LaIrSbO6 (P312) was studied in SCAN, where its optical reflectance for 589 nm light equals 16.28 %, its refractive index at 589 nm equals 2.338, its k (589 nm) equals 0.166, its refractive index at 193 nm equals 2.310 and its k (193 nm) equals 1.203.

Within HSE06 hybrid DFT, monoclinic InZnAgTe3 (Cm) is found to have a calculated electronic band gap of 0.97 eV.

trigonal Hf3SSeTe4 (P3m1) was studied in r²SCAN+D3(BJ), where its mean atomic volume equals 28.3 Å³/atom.

tetragonal Al4Ta2Sc (I4/mmm) was studied in PET-MAD-S 1.6 (machine-learned potential) (remark: without LO-TO splitting), where its highest phonon wavenumber at q = 0 (without LO–TO splitting) equals 409 cm^-1.